Calculated properties

PBEsol+SOC run on NbCoNiAl (space group F-43m), -1% uniaxial strain along [111] finished: density of states within about 0.2 eV of the Fermi level = 1.001 states/eV per atom, largest spin moment on one atom = 0.523 μB, largest orbital moment on one atom, in size = 0.027 μB
r2SCAN run on orthorhombic intermetallic PtRh3 (space group #65) finished: density of states within about 0.2 eV of the Fermi level = 1.441 states/eV per atom, mean Fermi velocity = 4.222 10⁵ m/s, Drude plasma energy (mean over directions) = 8.988 eV, resistivity times mean free path, ρλ (mean over directions) = 3.573 10⁻¹⁶ Ω m²
HISS run on WReS3Te (space group P3m1), +3.38% shear strain between [0001] and [1-100] finished: density of states within about 0.2 eV of the Fermi level = 0.344 states/eV per atom
PBEsol run on tetragonal intermetallic TaRh2Al3 (space group #99) (remark: doubtful: the average over energy may be far from the value at the Fermi level itself, and can even change the other way) finished: density of states within about 0.2 eV of the Fermi level = 0.510 states/eV per atom
r2SCAN+rVV10 run on Sr2NbO4 (space group I4/mmm) finished: density of states within about 0.2 eV of the Fermi level = 0.411 states/eV per atom
r2SCAN-L run on hexagonal Mo4AuC2As (space group #187), keeping the Ta4AuC2As lattice finished: density of states within about 0.2 eV of the Fermi level = 0.685 states/eV per atom
PBEsol run on tetragonal intermetallic Nb3Ru4Ir (space group #139) finished: density of states within about 0.2 eV of the Fermi level = 1.085 states/eV per atom, shear modulus (Hill average) = 101.5 GPa, Young's modulus (Hill average) = 269.9 GPa, elastic constant C11 = 352.2 GPa, elastic constant C12 = 221.4 GPa, elastic constant C13 = 219.4 GPa
HSE06 run on AuCu4 (space group I4/m) finished: density of states within about 0.2 eV of the Fermi level = 0.232 states/eV per atom
r2SCAN run on tetragonal indium gold antimonide (In4AuSb5) (space group #82) finished: density of states within about 0.2 eV of the Fermi level = 0.404 states/eV per atom
r2SCAN+SOC run on tetragonal intermetallic Mg3PtAu2 (space group #123) finished: density of states within about 0.2 eV of the Fermi level = 0.289 states/eV per atom
HSE06 run on tetragonal manganese palladium germanide (Mn4Pd4Ge) (space group #139), keeping the Ag4Pd4Ge lattice finished: density of states within about 0.2 eV of the Fermi level = 0.303 states/eV per atom, spin polarisation near the Fermi level = -17.17 %, largest spin moment on one atom = 4.453 μB
PBEsol run on hexagonal intermetallic ZrCu2Ga (space group #194), keeping the ZrCu2Sn lattice finished: density of states within about 0.2 eV of the Fermi level = 0.499 states/eV per atom